[r²SCAN] orthorhombic Nb2CoNi3 intermetallic [Cmmm]: ρ_calc = 9.163 g/cm^3, mean nearest-neighbour (NN) spacing = 2.536 Å, lattice parameter along the a axis = 3.593 Å, b = 11.28 Å, length of lattice vector c = 3.762 Å, ⟨d⟩ from the Ni site to its 12 NNs = 2.622 Å